First-principles data

Formula  Symmetry  Theory  Result
TlCoCrSe3 (thallium cobalt chromium selenide)  P21/m  r2SCAN meta-GGA  hole effective mass along a 0.37 m0; hole effective mass along b 1.0 m0; mh* (⊥ ab plane) 23 m0
W3MoTe2Se6  P3m1  r2SCAN+rVV10  in-plane (ab) hole effective mass 0.61 m0
Sr2Cr2O7  C2/m  r2SCAN+U  hole effective mass at 23 degrees from the direction perpendicular to the bc plane 23 m0; hole effective mass at 23° from the c axis 41 m0; hole effective mass along b 47 m0
iron difluoride  Pbca  r2SCAN+U  effective mass of holes in the c direction 30 m0; hole effective mass along a 46 m0
RaIn2Te4 (radium indium telluride)  I422  r2SCAN+rVV10  in-plane (ab) hole effective mass 1.4 m0; effective mass of holes in the c direction 0.40 m0
Sr4MnRuO8 (strontium manganese ruthenium oxide)  Cmmm  r2SCAN+U  hole effective mass along a 0.34 m0; effective mass of holes in the c direction 0.34 m0
Cr2Se2ICl  Pmm2  r2SCAN+rVV10  hole effective mass along a 0.26 m0; hole effective mass along b 0.41 m0; effective mass of holes in the c direction 5.6 m0
LaEu3V4O16 (lanthanum europium vanadium oxide)  C222  r2SCAN meta-GGA  hole effective mass along a 15 m0; hole effective mass along b 19 m0; effective mass of holes in the c direction 38 m0
Ba3Lu2UO9  P-3m1  r2SCAN meta-GGA  in-plane (ab) hole effective mass 1.7 m0; effective mass of holes in the c direction 2.2 m0
K3Sc3ZrS8  R-3m  r2SCAN meta-GGA  in-plane (ab) hole effective mass 0.49 m0; effective mass of holes in the c direction 13 m0
La7GdO12  I212121  r2SCAN meta-GGA  hole effective mass along b 7.5 m0; hole effective mass along a 8.7 m0; effective mass of holes in the c direction 9.0 m0
disodium tin trioxide  C2/m  r2SCAN meta-GGA  hole effective mass along a 7.6 m0; hole effective mass along b 12 m0; mh* (⊥ ab plane) 13 m0
C4H10Hg2O6P2  P21/c  r2SCAN+rVV10  hole effective mass along b 2.7 m0; mh at 2° to the (001) plane normal 8.8 m0
Sc2CrHfS6 (scandium chromium hafnium sulfide)  R3  r2SCAN meta-GGA  in-plane (ab) hole effective mass 6.2 m0; effective mass of holes in the c direction 3.3 m0
UNp2O6 (uranium neptunium oxide)  Immm  r2SCAN meta-GGA  hole effective mass along b 6.1 m0; hole effective mass along a 12 m0; effective mass of holes in the c direction 28 m0
Li8CeS6  R-3  r2SCAN meta-GGA  in-plane (ab) hole effective mass 3.0 m0; effective mass of holes in the c direction 3.5 m0